{"formula": "amorphous SiO2/largely crystalline HfO2 with a layer of Sr-Y oxide containing 75% Sr and 25% Y", "xc": "DFT (r2SCAN)", "remark": "a learned potential made the glass", "ΔVt [V]": -1.021, "thickness increase [Å]": 2.497, "formation energy E_f per cation (crystalline oxide reference) [eV]": -0.836}
{"formula": "Co (10-10)/monolayer MoSi2N4 junction", "xc": "r2SCAN+rVV10", "unrelaxed interfacial cleavage energy [J m-2]": 0.588, "height of the monolayer above the substrate surface [Å]": 2.458, "WF of the contact [eV]": 4.878, "sheet-induced vacuum level shift [eV]": -1.338}
{"formula": "Pnnm CuSe2(001) on 4H SiC(10-10)", "xc": "r2SCAN+rVV10", "remark": "this method failed a lab check: work of separation", "interface separation energy [J m-2]": 2.26}
{"formula": "tetragonal Ba2HfS4 (001)/cubic GaAs (100) interface", "xc": "r2SCAN+rVV10", "interface separation energy [J m-2]": 0.57, "minimum interfacial distance [Å]": 2.37, "interfacial dipole [eV]": -1.91}